First-principles data

Task: estimate the HSE06 level and multiphonon plus radiative capture, with detailed balance result for C paired with Si in Al18Ga18N36.
Answer: DLTS T_max 295 K

Task: estimate the HSE06 level and multiphonon plus radiative capture, with detailed balance result for As in Al8Ga28N36.
Answer: DLTS T_max 343 K

Q: What does HSE06 level and multiphonon plus radiative capture, with detailed balance give for Na–O in Al18Ga18N36?
A: The DLTS T_max is 721 K.

Q: What does HSE06 level and multiphonon plus radiative capture, with detailed balance give for Li paired with O in Al20Ga16N36?
A: The DLTS T_max is 480 K.

Q: What does HSE06 level and multiphonon plus radiative capture, with detailed balance give for Na paired with S in Al32In4N36?
A: The DLTS T_max is 791 K.

Task: estimate the HSE06 level and multiphonon plus radiative capture, with detailed balance result for Al12Ga24N36 containing barium as an impurity.
Answer: DLTS T_max 720 K

Task: estimate the HSE06 level and multiphonon plus radiative capture, with detailed balance result for Si–Ge in GaN.
Answer: DLTS T_max 990 K

Task: estimate the HSE06 level and multiphonon plus radiative capture, with detailed balance result for Al22Ga9In5N36 containing carbon as an impurity.
Answer: DLTS T_max 735 K